Task: estimate the r2SCAN+rVV10 result for AgCsP2 in Pcca.
Answer: E_form -0.30 eV/atom